First-principles data

Within a fit to the RPA's screening (on r²SCAN's bands), Ca3BiBr3 (calcium bismuth bromide) (Pm-3m) is found to have an inverse range of the screening of 1.14 Å⁻¹.